Computed values

HSE06 gives interstitial F in a stack of amorphous Ta2O5 between TiN(001) electrodes with 5.2 more O per nm² (2.0 Å from the electrode's outer plane at interface 1, 8.6×10¹³ per cm²) (remark: one site in one model; not checked against measurements) a formation energy with the electron reservoir at the electrode Fermi level and F₂ molecules as the atomic reservoir of -2.56 eV.